{"compound": "B20 nickel monosilicide", "space_group": "P2_13", "method": "WC", "density of electronic states g(E) within roughly 0.4 eV on either side of the Fermi level [states/eV per atom]": 0.352}
{"compound": "GaAlNSb", "space_group": "Cc", "system": "neutral Sb vacancy, 40-atom cell, from the pure elements", "method": "DFT (r2SCAN)", "formation energy [eV]": 2.24}